HSEsol run on Ba2 Br2 C1 N2(010) (C2/m), thickness t = 11.5 Å finished: theoretical direct band gap = 4.066 eV